## (2×2) reconstruction of clean GaAs(111)A, neutral B atom on Ga's site, 1.66 nm² slab cell
r2SCAN+rVV10 results
remark: this method missed its lab check
segregation energy from the fifth atomic layer to the top atomic layer (negative if favourable): -0.05 eV
total-energy difference E3 − E5 for segregation from the fifth to the third atomic layer: -0.12 eV